{"formula": "trigonal Na₆S₅O", "sg": "P3", "xc": "DFT (PBEsol)", "formation energy from the elements [eV atom⁻¹]": -0.89}